Computed values

Within r2SCAN+rVV10, the band of the Si-O stretch of OH bonded to Si (mixed with the motion of the slab's own bonds; the higher in wavenumber of 2 such; 2 modes per cell) at the reacting site after the step O-Ru(C5H5)* + HCOOH → O-Ru(O2CH)* + CpH (earlier: RuCp2 binds at O-H and loses Cp as CpH) on Q³ α-cristobalite SiO$_{2}$(101) surface (4.9 SiOH nm⁻²) (1.6 nm² cell) (remark: not checked against measurements; the product may have lower forms) is found to have an infrared intensity (per cell, field normal to the surface) of 85 km/mol.